Simulation summary

Ir self-diffusion along the coincidence interface of Ir(111) with TiN(001), matched at 16:11 surface cells, rotated by 4.3°, TiN strained by 3.6% and 0.3% | RPBE (remark: the same calculation in r2SCAN missed its lab check; an idealized interface) | vacancy migration barrier along [-101] (Ir vacancy): 1.48 eV | vacancy migration barrier along [1-21] (Ir vacancy): 1.48 eV | diffusion barrier of the Ir self-interstitial along [-101]: 1.26 eV | diffusion barrier of the Ir self-interstitial along [1-21]: 1.26 eV
self-diffusion along the Σ9 (221) symmetric [1-10] tilt boundary of an fcc Ir bicrystal | RPBE (remark: the same calculation in r2SCAN missed its lab check) | vacancy migration barrier along [1-10] (Ir vacancy): 1.28 eV | vacancy migration barrier along [11-4] (Ir vacancy): 1.38 eV | diffusion barrier of the Ir self-interstitial along [1-10]: 1.37 eV | diffusion barrier of the Ir self-interstitial along [11-4]: 1.75 eV
Ir self-diffusion along the coincidence interface of Ir(111) with N-terminated wurtzite AlN(000-1), matched at 4:3 surface cells, rotated by 30°, AlN strained by 1% and 1% | r2SCAN (remark: this method missed its lab check; an idealized interface) | vacancy migration barrier along [-101] (Ir vacancy): 1.46 eV | vacancy migration barrier along [1-21] (Ir vacancy): 1.46 eV | diffusion barrier of the Ir self-interstitial along [-101]: 2.36 eV | diffusion barrier of the Ir self-interstitial along [1-21]: 2.36 eV